First-principles data

Crystal & Space group & Theory & Remark & Result \\
\hline
Ti2Si3 & P63/mmc & PET-OMat-S (machine-learned potential) & - & shear modulus (Hill average) 56.73 GPa; Young's modulus (Hill average) 145.1 GPa; elastic constant C11 136.2 GPa; elastic constant C12 67.54 GPa; elastic constant C13 107.5 GPa; elastic constant C33 216.4 GPa \\
InCo$_2$Mn & Fm$\bar{3}$m & HSE06 & doubtful & shear modulus (Hill average) 53.96 GPa; Young's modulus (Hill average) 134.5 GPa; elastic constant C11 124.5 GPa; elastic constant C12 70.53 GPa; elastic constant C44 85.57 GPa; Poisson's ratio (Hill average) 0.247 \\
ZnCd$_4$SeTe$_4$ & R3m & Stillinger-Weber (force field) & - & shear modulus (Hill average) 21.68 GPa; Young's modulus (Hill average) 56.38 GPa; elastic constant C11 80.64 GPa; elastic constant C12 33.38 GPa; elastic constant C13 29.30 GPa; elastic constant C33 78.34 GPa \\
Sn$_2$TiZr$_2$Hf$_3$ & Fmmm & PET-OMat-S (machine-learned potential) & - & shear modulus (Hill average) 28.95 GPa; Young's modulus (Hill average) 79.34 GPa; highest zone-centre vibration of the computed cell 182.3 cm⁻¹; energy of mixing from Zr5TiSn2 and Hf5TiSn2 in the I4/mmm structure 0.327 meV/atom; Poisson's ratio (Hill average) 0.370; longitudinal speed of sound in a polycrystal 3.804 km/s \\
CdMgSSe & Cm & PET-OMat-S (machine-learned potential) & - & shear modulus (Hill average) 16.47 GPa; Young's modulus (Hill average) 44.39 GPa; Poisson's ratio (Hill average) 0.347; longitudinal speed of sound in a polycrystal 4.252 km/s; transverse speed of sound in a polycrystal 2.056 km/s; elastic Debye temperature 231.1 K \\
GaAlAg$_2$S$_4$ & I$\bar{4}$ & SevenNet-l3i5 (machine-learned potential) & - & shear modulus (Hill average) 17.85 GPa; Young's modulus (Hill average) 48.91 GPa; highest zone-centre vibration of the computed cell 407.2 cm⁻¹; energy of mixing from AgGaS2 and AgAlS2 in the I-42d structure 0.810 meV/atom; Poisson's ratio (Hill average) 0.370; longitudinal speed of sound in a polycrystal 4.552 km/s \\
Ga4Br3Cl & Cm & PET-MAD-S 1.6+D3(BJ) (machine-learned potential) & doubtful: it relaxed to a cell whose proportions differ from the given one's by over 8% & shear modulus (Hill average) 12.25 GPa; Young's modulus (Hill average) 30.14 GPa; highest zone-centre vibration of the computed cell 333.9 cm⁻¹; Poisson's ratio (Hill average) 0.230 \\
In$_3$AlP$_3$As & Pm & r2SCAN & - & shear modulus (Hill average) 36.05 GPa; Young's modulus (Hill average) 92.38 GPa; Poisson's ratio (Hill average) 0.281; Vickers hardness (empirical estimate) 5.444 GPa; longitudinal speed of sound in a polycrystal 5.133 km/s \\
WMo$_2$Nb & Ama2 & PET-OMat-S (machine-learned potential) & - & shear modulus (Hill average) 77.57 GPa; Young's modulus (Hill average) 209.2 GPa; highest zone-centre vibration of the computed cell 285.7 cm⁻¹; energy of mixing from Nb3W and Mo3W in the Pm-3n structure -4.682 meV/atom; Poisson's ratio (Hill average) 0.349; longitudinal speed of sound in a polycrystal 5.366 km/s \\
CdScRbF$_6$ & P312 & PET-MAD-S 1.6 (machine-learned potential) & - & shear modulus (Hill average) 12.25 GPa; Young's modulus (Hill average) 32.50 GPa; elastic constant C11 62.65 GPa; elastic constant C12 39.18 GPa; elastic constant C13 19.83 GPa; elastic constant C33 30.16 GPa \\
Zn$_4$SiGeO$_8$ & F$\bar{4}$3m & rigid-ion Morse (force field) & - & shear modulus (Hill average) 95.95 GPa; Young's modulus (Hill average) 246.1 GPa; elastic constant C11 284.1 GPa; elastic constant C12 140.6 GPa; elastic constant C44 116.6 GPa; Poisson's ratio (Hill average) 0.282 \\
C$_2$Ge$_7$Si$_3$ & P3m1 & PET-OMat-S (machine-learned potential) & - & shear modulus (Hill average) 49.35 GPa; Young's modulus (Hill average) 122.4 GPa; elastic constant C11 133.4 GPa; elastic constant C12 46.51 GPa; elastic constant C13 37.83 GPa; elastic constant C33 205.6 GPa \\